r2SCAN meta-GGA gives InOSc(11-20) surface (R-3m) (slab thickness = 10.3 Å) a WF of 3.01 eV.
DFT (PBEsol) predicts that a slab cut parallel to the (001) plane of AlAu2 (roughly 11 Å in thickness, outermost Au sites occupied by Cu) has a WF of 4.37 eV.
r2SCAN+SOC gives the (110) surface of Mg3RhAg2 (P4/mmm) (11.2 Å film) a WF of 4.03 eV.
HSE06 hybrid DFT gives the (100) surface of ZrIn3 (I4/mmm) (6.3 Å film) a WF of 4.06 eV.
DFT-LDA predicts that a slab cut parallel to the (001) plane of Mo4Ta3 (parent-cubic {100} orientation, thickness of about 11 Å, with replacement of the outermost molybdenum by niobium) has a WF of 4.21 eV.
r2SCAN meta-GGA predicts that a slab cut parallel to the (100) plane of CaCuRuSi2 (roughly 8 Å in thickness, outermost Ca sites occupied by La) has a WF of 3.65 eV.
DFT (PBEsol) predicts that the (100) surface of Li2PtF6 (P42/mnm) (7.0 Å film) has a WF of 8.03 eV.
DFT-LDA predicts that Ag6Pt7(10-11) surface (R-3m) (slab thickness = 9.0 Å) has a WF of 4.81 eV.
r2SCAN+D3(BJ) gives As3Y2Zr(110) surface (I4/mmm) (slab thickness = 5.6 Å) a WF of 3.45 eV.
HSE06 hybrid DFT gives Ge2Ir2La(100) surface (P4/nmm) (slab thickness = 6.4 Å) a WF of 3.91 eV.
mBEEF predicts that GeIrTi(001) surface (Pnma) (slab thickness = 14.7 Å) has a WF of 4.36 eV.
mBEEF predicts that the (0001) surface of MgCu2Zn4 (R-3m) (12.4 Å film) (remark: doubtful) has a WF of 3.98 eV.
DFT (PBEsol) gives Ga2LaPdZn(100) surface (I-4m2) (slab thickness = 4.3 Å) a WF of 3.98 eV.
r2SCAN+rVV10 predicts that FeGeHf(001) surface (P4/nmm) (slab thickness = 18.7 Å) has a WF of 3.63 eV.
optB88-vdW gives the (11-20) surface of LaTaSi3 (P63/mmc) (9.3 Å film) a WF of 4.51 eV.
DFT-LDA gives the (101) surface of Sc3Ir2Zn (P4/mmm) (9.1 Å film) a WF of 3.88 eV.
rMS-RPBEl gives the (010) surface of MgLa2Co2 (Immm) (5.7 Å film) a WF of 3.24 eV.
r2SCAN+SOC predicts that TaW4(100) surface (I4/m) (slab thickness = 14.2 Å) has a WF of 4.39 eV.
r2SCAN+rVV10 gives the (101) surface of Nb4CoAs (P4/mcc) (5.9 Å film) a WF of 4.03 eV.
PBEsol+D3(BJ) predicts that AlCa4Ga2(10-11) surface (R-3m) (slab thickness = 13.1 Å) has a WF of 2.97 eV.
r2SCAN meta-GGA predicts that NiP2Zr2(11-20) surface (P63/mmc) (slab thickness = 5.6 Å) has a WF of 4.02 eV.
vdW-DF-cx predicts that a slab cut parallel to the (10-10) plane of AuMg3Pd2Sc3 (approximately 12 Å thick, indexed in the unit cell of the ordered structure) has a WF of 2.84 eV.
r2SCAN meta-GGA predicts that Ni2SnZr(110) surface (Fm-3m) (slab thickness = 11.0 Å) has a WF of 4.07 eV.
DFT-LDA predicts that Hf2Ir(001) surface (I4/mmm) (slab thickness = 10.4 Å) has a WF of 4.37 eV.
HSE06 hybrid DFT predicts that AsRhZr(10-10) surface (P-62m) (slab thickness = 17.2 Å) (remark: doubtful: the cell's symmetry or starting geometry may have kept it from a lower structure) has a WF of 3.50 eV.
HSEsol predicts that Au3In3Sb(0001) surface (R-3) (slab thickness = 11.2 Å) has a WF of 4.31 eV.
DFT (PBEsol) gives MoP2V(10-10) surface (P-3m1) (slab thickness = 5.4 Å) a WF of 4.84 eV.
r2SCAN meta-GGA gives AgO8Pd4(110) surface (C2/m) (slab thickness = 10.4 Å) a WF of 6.58 eV.
r2SCAN meta-GGA predicts that the (100) face of rubidium copper trichloride (RbCuCl3) (I4/mcm) (slab thickness = 3.5 Å) has a WF of 6.11 eV.
r2SCAN meta-GGA gives a slab cut parallel to the (001) plane of CrW (parent-cubic {110} orientation, thickness of about 13 Å, with replacement of the outermost chromium by vanadium) a WF of 4.95 eV.
DFT (PBEsol) predicts that 9R elemental lithium(0001) surface (R-3m) (slab thickness = 14.9 Å) has a WF of 3.32 eV. In experiments on Li (bcc, Im-3m), the work function is 2.9 eV (polycrystal, field emission).
DFT (PBEsol) predicts that Co2NiPt3(0001) surface (P-3m1) (slab thickness = 19.3 Å) has a WF of 5.26 eV.